Ni6Fe5Si (space group No. 12), V_Ni (q = 0) (next to 6 Fe, 4 Ni and 2 Si), 24-atom simulation cell; BEEF-vdW; DOS near E_F (about ±0.4 eV): 0.814 states/eV per atom; spin polarisation in the vicinity of the Fermi level: -42.91 %; total spin magnetic moment of the cell: 30.64 μB; highest spin moment of any atom: 2.580 μB
MoHfS2Te2 (space group No. 187), Bi_Te, dopant: Bi, 12.5%; r2SCAN+rVV10; DOS near E_F (about ±0.4 eV): 0.442 states/eV per atom
Co2RhLa6 (space group No. 162); HSEsol; DOS near E_F (about ±0.4 eV): 0.720 states/eV per atom
HfZr2S3Te3 (space group P1); r2SCAN+D3(BJ); DOS near E_F (about ±0.4 eV): 0.174 states/eV per atom
Cr3Ta4C7 (space group No. 146), F_C (site 3 of 3), dopant: F, 7.14%; r²SCAN; DOS near E_F (about ±0.4 eV): 0.254 states/eV per atom; spin polarisation in the vicinity of the Fermi level: -1.10 %; total spin magnetic moment of the cell: 13.24 μB; highest spin moment of any atom: 2.292 μB
β′-AlNi2Ti; DFT-LDA; DOS near E_F (about ±0.4 eV): 0.766 states/eV per atom
Rh2IrV (space group No. 123); MVS; DOS near E_F (about ±0.4 eV): 0.674 states/eV per atom
VTaTi2N2 (space group No. 99); AM05; DOS near E_F (about ±0.4 eV): 0.539 states/eV per atom
AlW2Ti2C3 (space group No. 187), Cd_Al (next to 6 Al and 6 W), dopant: Cd, 25%; HSE; DOS near E_F (about ±0.4 eV): 0.351 states/eV per atom
Sc6Sb2P (space group P-62m), In substituting for Sb, 25% In; DFT-LDA; DOS near E_F (about ±0.4 eV): 1.242 states/eV per atom
Cu4Pd (space group No. 12), B_i (q = 0), 30-atom simulation cell; GGA-PBEsol; DOS near E_F (about ±0.4 eV): 0.329 states/eV per atom
In2PdHf6 (space group No. 189), Hf_In (q = 0), 27-atom simulation cell; HSE12s; DOS near E_F (about ±0.4 eV): 0.689 states/eV per atom
Ti4Al3 (space group Cmmm); HSE; DOS near E_F (about ±0.4 eV): 0.447 states/eV per atom
RhCoLa6C8 (space group No. 2); GGA-PBEsol; DOS near E_F (about ±0.4 eV): 0.342 states/eV per atom; mixing enthalpy with respect to C2/m La3CoC4 and C2/m La3RhC4: 3.818 meV/atom
Ni2Si (space group I4/mmm); GGA-PBEsol; DOS near E_F (about ±0.4 eV): 0.532 states/eV per atom
Ti3Zr3GeSi2 (space group No. 157), vanadium incorporated on the titanium sublattice, site fraction 1/9; GGA-PBEsol; DOS near E_F (about ±0.4 eV): 0.719 states/eV per atom